Computed values

| Crystal | Case | Method | Remark | Pd 3d5/2 core-level binding energy (CLBE, Fermi-level reference, aligned to one measured peak) [eV] | XPS chemical shift of Pd 3d5/2 from the substrate component [eV] |
|---|---|---|---|---|---|
| adsorbate-free Pd (111) facet | surface Pd atom (bonded to 9 Pd, and to Hf of the adsorbate; level with the adsorbate-free surface's top heavy atom; one of 3 alike) beside intact adsorbed HfCl4, adsorption density 0.95 nm⁻² | RPBE ΔSCF on r2SCAN+rVV10 geometries | its lab check passed, but had no case like this | 335.23 | 0.14 |